Cl solutes at the asymmetric Σ75 52.2° (3 $\bar{4}$ 0)/(2 $\bar{1}$1 10) interface in fcc Cu, lowest-energy configuration from the search, coverage 2.09 nm⁻²; r2SCAN (remark: the solute changed the boundary's structure); shortest chlorine-copper distance: 2.30 angstrom; average Bader charge of the Cl solute atoms: -0.60 e; average Voronoi volume of the Cl solute atoms: 15.4 Å³